r²SCAN gives orthorhombic HfNb2P (space group Cmcm, No. 63) (pressure: 15 GPa) a longest distance from Hf to its first shell of neighbours of 3.418 Å and a change in volume of -6.887 %. r²SCAN gives monoclinic HfTaV2C4 (space group C2/m, No. 12) (+4.5% uniaxial deformation along [100]) a longest distance from Hf to its first shell of neighbours of 2.277 Å and a mean transverse strain of -0.912 %. r²SCAN predicts that monoclinic HfWO5 (space group Pm, No. 6) (under biaxial strain of +1% in the (001) plane) has a longest distance from Hf to its first shell of neighbours of 2.216 Å and a strain normal to the (001) plane of -0.578 %. r²SCAN predicts that Hf2TiO5 (space group Cmc21) (at 4 GPa) has a longest distance from Hf to its first shell of neighbours of 2.216 Å and a change in volume of -2.451 %. r²SCAN gives HfTiAu2 (space group C2/m) (+3.6% uniaxial strain along [100]) a longest distance from Hf to its first shell of neighbours of 3.848 Å and a mean transverse strain of -1.062 %. r²SCAN predicts that Ag2HfSe3 (space group C2/m) (at 1 GPa) has a longest distance from Hf to its first shell of neighbours of 3.232 Å and a change in volume of -2.668 %.